At the r2SCAN meta-GGA level, RhGaAl (F-43m) shows a shear modulus of elasticity of 30 GPa and a modulus of elasticity of 83.8 GPa.
According to r2SCAN meta-GGA, Ba2Sr2NiFeMo2O12 (Pmmm) has a shear modulus of elasticity of 76 GPa and a modulus of elasticity of 195 GPa.
At the r2SCAN+D4 level, BiGeSe₂I (C2/m) shows a shear modulus of elasticity of 17 GPa and a modulus of elasticity of 41 GPa.
According to r2SCAN+rVV10, BaCdHfTe4 (Ama2) has a shear modulus of elasticity of 13 GPa and a modulus of elasticity of 34 GPa.
According to r2SCAN+rVV10, RuSiTe (P2₁/c) has a shear modulus of elasticity of 46 GPa and a modulus of elasticity of 122 GPa.
At the r2SCAN+rVV10 level, MgWMoN₄H₂ (P3m1) shows a shear modulus of elasticity of 108 GPa and a modulus of elasticity of 255 GPa.
At the r2SCAN meta-GGA level, Co₇IrPt₂₄ (Pm3̄m) shows a shear modulus of elasticity of 99 GPa and a modulus of elasticity of 263 GPa.
According to r2SCAN meta-GGA, BeSi₂C₃ (P6₃/mmc) has a shear modulus of elasticity of 200 GPa and a modulus of elasticity of 465 GPa.
According to r2SCAN+U, Zn₂V₃O₈ (R3̄m) has a shear modulus of elasticity of 56 GPa and a modulus of elasticity of 150 GPa.
At the DFT (PBEsol) level, Y₂NiGa (Amm2) shows a shear modulus of elasticity of 23 GPa and a modulus of elasticity of 62 GPa.
According to r2SCAN meta-GGA, La₂Pb₅Sn₃ (Cmmm) has a shear modulus of elasticity of 17 GPa and a modulus of elasticity of 44 GPa.
At the r2SCAN+rVV10 level, Zn2PCl (I-42d) shows a shear modulus of elasticity of 18 GPa and a modulus of elasticity of 48 GPa.
At the r2SCAN meta-GGA level, Al₂SnSi₂O₈ (P3̄) shows a shear modulus of elasticity of 40 GPa and a modulus of elasticity of 106 GPa.
At the r2SCAN meta-GGA level, BaPd₂Pt₆HgSi₈ (P1) shows a shear modulus of elasticity of 52 GPa and a modulus of elasticity of 138 GPa.
According to r2SCAN+U+rVV10, WMoO₆ (P1̄) has a shear modulus of elasticity of 50 GPa and a modulus of elasticity of 113 GPa.
According to r2SCAN meta-GGA, ZnGaPS (Pmn2₁) has a shear modulus of elasticity of 45 GPa and a modulus of elasticity of 115 GPa.
At the r2SCAN meta-GGA level, CoMoN₂ (P6₃/mmc) shows a shear modulus of elasticity of 134 GPa and a modulus of elasticity of 346 GPa.
At the r2SCAN meta-GGA level, monoclinic lanthanum orthovanadate shows a shear modulus of elasticity of 42 GPa and a modulus of elasticity of 112 GPa.
According to r2SCAN meta-GGA, TlGa5(OH)6F12 (P-1) has a shear modulus of elasticity of 44 GPa and a modulus of elasticity of 108 GPa.
At the r2SCAN+rVV10 level, LiTlMg₂Zn₄S₈ (P4̄2m) shows a shear modulus of elasticity of 25 GPa and a modulus of elasticity of 66 GPa.
According to r2SCAN meta-GGA, MnZn₁₅Ge₁₆SbAs₂₄P₇ (P1) has a shear modulus of elasticity of 44 GPa and a modulus of elasticity of 110 GPa.
According to r2SCAN meta-GGA, CuNi2S4 (Fd-3m) has a shear modulus of elasticity of 42 GPa and a modulus of elasticity of 111 GPa.
At the r2SCAN meta-GGA level, WSi₂O₇ (P4bm) shows a shear modulus of elasticity of 46 GPa and a modulus of elasticity of 117 GPa.
According to r2SCAN meta-GGA, Sr₆Te₂O₁₃ (P1) has a shear modulus of elasticity of 36 GPa and a modulus of elasticity of 94 GPa.
At the r2SCAN+rVV10 level, Ga₂GeTe₄ (R3̄m) shows a shear modulus of elasticity of 15 GPa and a modulus of elasticity of 39 GPa.
According to r2SCAN+rVV10, Hg₂AlBr₂Cl₃ (P2₁) has a shear modulus of elasticity of 6 GPa and a modulus of elasticity of 16 GPa.
According to r2SCAN meta-GGA, KTl₃Zn₂B₄O₁₀ (P1) has a shear modulus of elasticity of 10 GPa and a modulus of elasticity of 27 GPa.
At the r2SCAN+rVV10 level, CsHf9In2Bi3 (P-3m1) shows a shear modulus of elasticity of 16 GPa and a modulus of elasticity of 43 GPa.
At the r2SCAN meta-GGA level, 2H-aluminum monophosphide shows a shear modulus of elasticity of 50 GPa and a modulus of elasticity of 127 GPa.
According to r2SCAN meta-GGA, Pb₈Cr₇OsO₃₂ (P1) has a shear modulus of elasticity of 19 GPa and a modulus of elasticity of 50 GPa.
At the r2SCAN+rVV10 level, In₃SbSe₆ (C2/m) shows a shear modulus of elasticity of 26 GPa and a modulus of elasticity of 66 GPa.
At the r2SCAN meta-GGA level, magnesium metavanadate (P3̄) shows a shear modulus of elasticity of 72 GPa and a modulus of elasticity of 182 GPa.